Simulation summary

| Compound | Space group | Case | Method | Result |
|---|---|---|---|---|
| rhombohedral BAlNP (11-20) | R3m, No. 160 | 6.3 Å thin film | HSE06@PBE | ionization potential 5.7 eV |
| cubic Cu (111) | Fm-3m, No. 225 | 8.4 Å thin film | PW91 | density of states within about 0.2 eV of the Fermi level 0.343 states/eV per atom |
| ε-Fe2N-type W2C | - | point defect W(i)⁰, 27-atom host supercell | MS2 | density of states within about 0.4 eV of the Fermi level 0.454 states/eV per atom |
| tetragonal BaFe2PAs | I4mm, No. 107 | point defect K(Ba), 1/5 substitution | BLYP | density of states within about 0.4 eV of the Fermi level 0.759 states/eV per atom |
| monoclinic MgNiTe4 (001) | P2_1/c, No. 14 | 13.4 Å thin film | GGA-PBEsol | work function 4.5 eV |
| TiNiSi2 | - | (100) slab, thickness ≈ 8 Å, indices referred to the ordered cell | GGA-PBE | work function 4.3 eV |
| TaSiC2 | P3m1 | In substituting for Ta (site 1 of 4), 1 in 12 | GGA-PBEsol | lattice constant a 3.205 Å; lattice constant c 21.94 Å; mean distance from the doped site to its 4 nearest neighbours 2.213 Å; change in volume per atom 0.536 % |
| rhombohedral NbSSe | R3m, No. 160 | - | PBE+D3(BJ) | density of states within about 0.2 eV of the Fermi level 0.885 states/eV per atom; mean Fermi velocity 2.319 10⁵ m/s |
| orthorhombic Ta5NbC3N3 (010) | Amm2, No. 38 | 9.1 Å thin film | GGA-PBEsol | calculated band gap 0.0 eV |
| Ga2AlPAs2 | Imm2 | - | GGA-PBE | formation energy -0.4 eV/atom |
| β-Ti3Au | Pm-3n, No. 223 | point defect Cu(Au), 1/8 substitution | GGA-PBEsol | substitution energy 1.4 eV |
| ScZn2Te3H | P-6m2 | (11-20) surface, 9.7 Å film | GGA-PBEsol | surface energy 0.3 J/m2 |